First-principles data

Hf2InB [P63/mmc, #194] by r2SCAN => average interband ε₂ between 800 and 2500 nm 27
K3Fe5(PO4)6 [C2/c, #15] by r2SCAN+U => energy above the hull (EAH) 0.0 meV atom⁻¹, ρ_calc 2.96 g/cc
AgTiTeO6 [C2/c, #15] by r2SCAN => average silver spin moment with its induced spin polarisation included 1 μB
HfTiNb2 [F-43m, #216] by r2SCAN => average net Bader charge per Hf atom 0.44 e, average net Bader charge per Ti atom 0.75 e, average net Bader charge per Nb atom -0.59 e
CoNiCu [P4/nmm, #129] by r2SCAN => electric field gradient V_zz at Co 1.19 ×10²¹ V/m², electric field gradient asymmetry η at the cobalt nucleus 0.00, magnitude of the Co quadrupole coupling constant 12.0 MHz, Co NQR frequency ν_NQR (highest line) 2.58 MHz, electric field gradient V_zz at Ni -0.59 ×10²¹ V/m², electric field gradient asymmetry η at the nickel nucleus 0.00
MgRuO4 [Pnc2, #30] by r2SCAN => largest on-site spin moment (sphere-integrated) 0.84 μB, average spin splitting in the highest 1 eV of occupied states 0.026 eV, avg. spin splitting (CBM to CBM + 1 eV) 0.031 eV, max. current spin polarization P_max 23 %, energy difference E_non-AM − E_AM between the most stable non-altermagnetic and altermagnetic orders 32 meV per magnetic atom
C8H14F3PS [P-1, #2] by r2SCAN+rVV10 => distance between the nearest carbon and hydrogen atoms 1.09 Å, distance between the nearest carbon and fluorine atoms 1.31 Å, nearest-neighbour C–C distance 1.33 Å, distance between the nearest carbon and phosphorus atoms 1.81 Å, distance between the nearest phosphorus and sulfur atoms 1.95 Å
HfRu6Al5 [Immm] by r2SCAN => reflectance (λ = 450 nm) 39 %, reflectance (λ = 550 nm) 33 %, reflectance (λ = 633 nm) 38 %, reflectance (λ = 650 nm) 41 %